First-principles data

In6WO12 [R-3, rhombohedral] by HSEsol -> computed minimum direct band gap 3.83 eV, computed band gap with SOC 3.82 eV, volumetric mass density 7.77 g/cm3, E_compound − E_competing phases 11 meV atom⁻¹
KNaNbOF5 [P4/nmm, tetragonal] by HSE06 hybrid DFT -> computed minimum direct band gap 6.50 eV, computed band gap with SOC 6.49 eV
CuCd2GaTe4 [I-42m, tetragonal] by HSE06 hybrid DFT -> computed minimum direct band gap 1.33 eV
Sr2GdRuO6 [P2_1/c, monoclinic] by HSE06 hybrid DFT -> computed minimum direct band gap 2.36 eV
NaInTe2 [I4/mcm] by r2SCAN meta-GGA -> computed minimum direct band gap 1.16 eV
CuCd3InS5 [P1] by HSE06 hybrid DFT -> computed minimum direct band gap 1.50 eV, computed band gap with SOC 1.49 eV
InNbO3 [R-3, rhombohedral] by HSE06 hybrid DFT -> computed minimum direct band gap 2.75 eV, computed band gap with SOC 2.23 eV, volumetric mass density 4.46 g/cm3, E_compound − E_competing phases 53 meV atom⁻¹
PtGeSe [Pca21] by HSE06 hybrid DFT -> computed minimum direct band gap 1.54 eV, computed band gap with SOC 0.91 eV